Calculated properties

formula  case  theory  remark  minimum E_seg with respect to an equivalent bulk RuAl site (negative if bound) [eV]
Σ3 (111) symmetric tilt grain boundary about the [11̄0] axis in CsCl-type RuAl, with Ti substituting for Ru  1.62 solute atoms per nm²  RPBE  not checked against measurements  -0.66